Crystal	Symmetry	Method	Imaginary dielectric function ε_2 (interband only) at 3 eV	Imaginary dielectric function ε_2 (interband only) at 5 eV
AuSi	C2/m	DFT (r2SCAN)	21	8.0